DFT results

Formula & Symmetry & Case & Functional & Surface energy per unit area [J/m²] \\
\hline
(0 0 1) Y$_5$GeTe$_4$ surface & I4/m & 6.0 Å film & PBEsol & 0.50 \\